Calculations on the (1 0 0) surface of TiIrO₄ (Cmmm) (12.8 Å slab) with PBEsol yield a surface energy γ of 1.4 J m-2.